Calculated properties

- Ca2TaNbO4F2 (space group Pbcm): r2SCAN bulk modulus 136 GPa